Simulation summary

r²SCAN predicts that CoMnCaC2 (I-4m2) has a ρλ along the worst axis of 26.3 ×10⁻¹⁶ Ω m².
r²SCAN gives Mg4Pd2InGa (P-6m2) a dNN(Pd–Ga) of 2.61 Å, a dNN(Pd–In) of 2.61 Å and a dNN(Mg–Pd) of 2.80 Å.
r2SCAN+rVV10 gives RaAgAmS3 (C2/m) a ρλ along the worst axis of 516 ×10⁻¹⁶ Ω m² and a spin polarization P of the electric current of 100 %.
r²SCAN predicts that Zn8AuCa3 (R3m) has an imaginary dielectric function ε2 (interband only) at 3 eV of 8.3 and an imaginary dielectric function ε2 (interband only) at 5 eV of 4.4.